Computed values

Compound; Symmetry; Case; observed; Theory; Result
CeNi5 intermetallic; No. 191; -; -; DFT-PBE; "maximum local magnetic moment 0.29 μ_B; μ_0M_s 0.12 T; absolute value of the spin polarization at EF 45 %; energy advantage of parallel spin alignment over the best alternative arrangement 4 meV per magnetic atom"
layered perovskite K2MnF4; -; -; density 3 g/cm³ (K2NiF4 type, pycnometry); r2SCAN+U+rVV10; "volumetric mass density 3.07 g/cm3; energy above the convex hull of competing phases 4 meV/atom"
Na3Pt2AuPb3 intermetallic; No. 189; spin-paired calculation; -; DFT-r2SCAN; "G-modulus 10 GPa; Young's modulus E 29 GPa"
monoclinic double perovskite Pb2CoTeO6; No. 14; -; -; r2SCAN+U; formation energy per atom -1.3 eV atom⁻¹
zinc-blende CdTe; -; -; -; HSEsol; net spin moment 0.0 Bohr magnetons per atom
LiCrMoCl7; P2/c; -; -; DFT-r2SCAN; formation energy per atom -1.5 eV atom⁻¹
Rb2SiF6; No. 225; -; -; an optimally tuned hybrid (PBE-based); "tuned fraction of short-range exact exchange 48.0 %; spread Ω of the Wannier function used in the optimal tuning 3.42 Å²"
gadolinium molybdenum oxide GdMoO4; No. 13; -; -; DFT-PBE; net spin moment 1.0 Bohr magnetons per atom
RbNa2Cd3As3; P63/mcm; -; -; DFT-r2SCAN; net spin moment 0.0 Bohr magnetons per atom
CdPoO3; Cc; -; -; DFT-PBEsol; volumetric mass density 8.37 g/cm3
lead copper palladium oxide PbCu2Pd4O8; No. 139; -; -; DFT-r2SCAN; "maximum local magnetic moment 0.56 μ_B; μ_0M_s 0.00 T; energy advantage of parallel spin alignment over the best alternative arrangement -11 meV per magnetic atom"
zirconium vanadium selenide ZrVSe2; No. 11; -; -; DFT-r2SCAN; "maximum local magnetic moment 2.33 μ_B; μ_0M_s 0.00 T; absolute value of the spin polarization at EF 0.0 %; energy advantage of parallel spin alignment over the best alternative arrangement -123 meV per magnetic atom"
Ti2ZnB2; Cmmm; -; -; DFT-PBE; formation energy per atom -0.7 eV atom⁻¹
magnesium nickel boride Mg2Ni6B; No. 225; -; -; DFT-PBEsol; cell volume per atom 11 Å³ per atom
NbWO4; P21; -; -; DFT-r2SCAN; net spin moment 0.0 Bohr magnetons per atom
lithium manganese fluoride LiMn2F6; No. 15; -; -; DFT-r2SCAN; "maximum local magnetic moment 4.09 μ_B; μ_0M_s 0.00 T; energy advantage of parallel spin alignment over the best alternative arrangement -4.5 meV per magnetic atom"
Mn6Ge11O28; No. 2; -; -; r2SCAN+U+rVV10; "volumetric mass density 5.41 g/cm3; energy above the convex hull of competing phases 41 meV/atom"
Al3VO6; R3; -; -; DFT-PBE; cell volume per atom 9 Å³ per atom
Cr2Te4O11; P21/c; -; -; r2SCAN+U; formation energy per atom -1.5 eV atom⁻¹
potassium molybdenum oxide KMo2O6; No. 59; -; -; DFT-r2SCAN; calculated band gap 0.0 eV
La6Mn4P4O7; No. 49; -; -; DFT-r2SCAN; cell volume per atom 18 Å³ per atom
rubidium vanadium chloride Rb3V2Cl7; No. 65; -; -; r2SCAN+rVV10; calculated band gap 2.5 eV
gahnite (ZnAl2O4); -; -; -; DFT-HSE06; calculated band gap 6.0 eV
rubidium nickel aluminum fluoride RbNiAlF7; No. 99; -; -; DFT-r2SCAN; formation energy per atom -2.9 eV atom⁻¹